Simulation summary

SrNbF6 in Fm-3m; GGA-PBEsol (remark: doubtful: the average over energy may be far from the value at the Fermi level itself, and can even change the other way); mean density of states in a window of roughly ±0.2 eV centred on E<sub>F</sub> 1.747 states/eV per atom